Computed values

crystal; case; theory; remark; result
gaseous HfCl4(PMe3)⁻; doublet, anion of: tetrachloro(trimethylphosphine)hafnium; ωB97X-D3(BJ); -; "Hirshfeld atomic charge of Hf 0.29 e; minimum Hirshfeld charge on a single Cl atom -0.35 e; max. Hirshfeld charge on one Cl atom -0.32 e; Hirshfeld charge on the trimethylphosphine ligand 0.04 e; Hirshfeld spin on Hf 0.72; lowest Hirshfeld atomic spin density among the Cl atoms 0.02"
gaseous HfCp(NH2)⁺; doublet, cation of: amido(cyclopentadienyl)hafnium; ωB97X-D3(BJ); -; "Hirshfeld atomic charge of Hf 0.87 e; Hirshfeld (stockholder) charge of coordinated cyclopentadienyl 0.20 e; Hirshfeld charge of the amido ligand -0.07 e; Hirshfeld spin on Hf 0.86; Hirshfeld spin population on the Cp ligand 0.11; Hirshfeld spin population of the amido group 0.02"
gaseous HfCl2Br2; name: dibromodichlorohafnium; ωB97X-D3(BJ); -; "Hirshfeld atomic charge of Hf 0.59 e; Hirshfeld charge on each Cl atom -0.16 e; Hirshfeld charge on each Br atom -0.14 e"
gaseous Hf(NMe2)2(OH)2; name: bis(dimethylamido)dihydroxohafnium; ωB97X-D3(BJ); -; "Hirshfeld atomic charge of Hf 0.80 e; Hirshfeld charge q(NMe2) of each dimethylamido ligand -0.17 e; net charge of each hydroxo group from Hirshfeld population analysis -0.23 e"
gaseous Hf(vinyl)4; name: tetravinylhafnium; ωB97X-D3(BJ); -; "Hirshfeld atomic charge of Hf 0.62 e; Hirshfeld charge on each vinyl ligand -0.16 e"
gaseous HfMe(OMe); name: methoxo(methyl)hafnium; ωB97X-D3(BJ); -; "Hirshfeld atomic charge of Hf 0.43 e; Hirshfeld charge on the CH₃ ligand -0.24 e; methoxy group Hirshfeld charge q(OMe) -0.19 e"
gaseous HfCl2(OH)2⁻; doublet, anion of: dichlorodihydroxohafnium; ωB97X-D3(BJ); -; "Hirshfeld atomic charge of Hf 0.40 e; Hirshfeld charge on each Cl atom -0.40 e; net charge of each hydroxo group from Hirshfeld population analysis -0.30 e; Hirshfeld spin on Hf 0.89; Hirshfeld spin on each Cl 0.03; spin population on each coordinated hydroxide from Hirshfeld analysis 0.02"
gaseous HfCl(NH3)⁺; singlet, cation of: amminechlorohafnium; ωB97X-D3(BJ); -; "Hirshfeld atomic charge of Hf 0.71 e; Hirshfeld atomic charge of Cl -0.09 e; Hirshfeld charge on the NH3 ligand 0.38 e"
gaseous HfF(NH2)⁺; doublet, cation of: amidofluorohafnium; ωB97X-D3(BJ); -; "Hirshfeld atomic charge of Hf 1.17 e; Hirshfeld atomic charge of F -0.19 e; Hirshfeld charge of the amido ligand 0.02 e; Hirshfeld spin on Hf 0.98; Hirshfeld spin on F 0.01; Hirshfeld spin population of the amido group 0.01"
gaseous Hf(NEtMe)3⁻; singlet, anion of: tris(ethylmethylamido)hafnium; ωB97X-D3(BJ); more diffuse functions might bind the anion more; "Hirshfeld atomic charge of Hf 0.18 e; Hirshfeld charge on each ethylmethylamido ligand -0.39 e"
gaseous HfCl3(NH2); name: amidotrichlorohafnium; ωB97X-D3(BJ); -; "Hirshfeld atomic charge of Hf 0.69 e; Hirshfeld charge on each Cl atom -0.19 e; Hirshfeld charge of the amido ligand -0.11 e"
gaseous Hf(SH)4; name: tetrakis(sulfanyl)hafnium; ωB97X-D3(BJ); -; "Hirshfeld atomic charge of Hf 0.53 e; q_Hirshfeld per SH ligand -0.13 e"